r2SCAN+rVV10 run on IrBrCl3 (Cc) finished: NN Ir–Cl separation = 2.27 Å, NN Ir–Br separation = 2.39 Å
r2SCAN+U run on CrMn2K2O6 (C2) finished: electron m* at 12° relative to [10−1] = 2.7 m_e, effective mass of electrons in the [101] direction = 14 m_e, me* along b = 34 m_e
r²SCAN run on AlTi2B6 (P6/mmm) finished: density of electronic states at εF = 0.16 per eV per atom
r2SCAN+rVV10 shifted to the HSE06 gap run on YICl (C2/m) finished: refractive index at 589 nm for light polarized along b = 1.28, 589 nm index of refraction with vibration direction approximately normal to (100) = 2.13, refractive index at 589 nm at 6° to the c axis = 3.50
r²SCAN run on LaSr2Si4 (Immm) finished: heat of formation = -0.59 eV/atom
r2SCAN shifted to the HSE06 gap run on BaLaCuO3 (Cmcm) finished: threshold energy for direct absorption of 1 per micrometer = 3.96 eV, calculated absorption edge offset above Eg = 0.18 eV, threshold energy for direct absorption of 10 per micrometer = 4.47 eV, direct absorption coefficient at 589 nm = 0.00 per μm, η_max of an ideal 0.5 μm thick solar cell (direct transitions only) = 0.1 %
r²SCAN run on PtCoFe (I4mm) finished: volume per atom = 12.9 Å3/atom
r²SCAN run on BiZr5 (P-62m) finished: ρλ along the worst axis = 19.2 ×10⁻¹⁶ Ω m², transport spin polarization Pt = 6 %
r²SCAN run on Ir2SrBa (Amm2) finished: reflectance (λ = 450 nm) = 40 %, reflectance (λ = 550 nm) = 40 %, reflectance (λ = 633 nm) = 39 %, reflectance (λ = 650 nm) = 38 %
r²SCAN run on Ir3AcGe2 (P6/mmm) finished: Vzz(Ac) = 27.3 ×10²¹ V/m², asymmetry parameter of the electric field gradient at Ac = 0.00, Vzz(Ge) = -6.67 ×10²¹ V/m², asymmetry parameter of the electric field gradient at Ge = 0.00, Ge quadrupolar coupling magnitude = 31.6 MHz, maximum germanium nuclear quadrupole resonance (NQR) frequency = 5.27 MHz
r²SCAN run on Ba3Sn2 (P43212) finished: electron occupation of the 5p subshell per barium atom = 6.0, normalized first moment of the occupied Ba 5p projected density of states about the VBM = -14.02 eV, electron occupation of the 5s subshell per tin atom = 1.7, normalized first moment of the occupied Sn 5s projected density of states about the VBM = -6.40 eV, electron occupation of the 5p subshell per tin atom = 4.0, normalized first moment of the occupied Sn 5p projected density of states about the VBM = -1.06 eV
r2SCAN+rVV10 run on Bi2Sn3PdSr3 (P-62m) finished: interband imaginary permittivity ε″ at 3 eV = 10, interband imaginary permittivity ε″ at 5 eV = 7.3
r²SCAN run on strontium monogermanide (SrGe) (Cmcm) finished: interband imaginary permittivity ε″ at 0.5 eV = 8.8, interband imaginary permittivity ε″ at 0.75 eV = 8.6, interband imaginary permittivity ε″ at 1 eV = 7.4, interband imaginary permittivity ε″ at 1.25 eV = 4.0, interband imaginary permittivity ε″ at 1.5 eV = 6.5, interband imaginary permittivity ε″ at 2 eV = 11
r²SCAN run on Cs6Ti2O7 (P21/c) finished: formation energy relative to the convex hull = 0.0 meV/atom, cohesive energy = 4.62 eV/atom, crystallographic density Dx = 4.60 g/cm³
r²SCAN run on Ti3La2Cs2O10 (Fmm2) finished: electron effective mass m* = 0.79 m_e
r²SCAN run on Ga2IrRh (P4/mmm) finished: average Bader volume per Rh atom = 16.1 Å3, average Bader volume per Ir atom = 18.1 Å3, average Bader volume per Ga atom = 10.3 Å3